Computed values

Within SevenNet-0 (machine-learned potential), SnSi2O6 in C2 is found to have a V/N of 15 Å³ per atom.
Sr4As2O in I4/mmm was studied in PET-OMAD-S (machine-learned potential), where its V/N equals 27 Å³ per atom.
Within DFT-PBEsol, Ti3PtSi4 in Pm is found to have a cell length a of 4.927 Å, a lattice parameter b of 3.717 Å, a c-axis length of 6.346 Å, a ρ of 6.446 g/cc, an avg. NN distance rNN of 2.465 Å and an angle β between the conventional lattice vectors a and c of 91.49 °.
In3GaAl2N6 in Cm (ε_biax = +2% in the (100) plane) was studied in DFT-PBE, where its cell length a equals 12.22 Å, its lattice parameter b equals 3.414 Å, its c-axis length equals 8.189 Å, its ρ equals 5.578 g/cc, its avg. NN distance rNN equals 2.007 Å and its min. Al–1NN distance equals 1.901 Å.